DFT results

r²SCAN predicts that Y3N2 (R-3m) has a density of states within about 0.2 eV of the Fermi level of 0.582 states/eV per atom. LDA predicts that an Au2Ag3Zn6(100) slab (C2/m) (film thickness 6.2 Å) (remark: doubtful) has a density of states within about 0.2 eV of the Fermi level of 0.264 states/eV per atom. r²SCAN predicts that a Ni7As2Te(100) slab (I4/mmm) (film thickness 5.7 Å) has a density of states within about 0.2 eV of the Fermi level of 0.771 states/eV per atom. r2SCAN+D3(BJ) gives Mg2La3In4 (C2/m) a density of states within about 0.2 eV of the Fermi level of 0.561 states/eV per atom.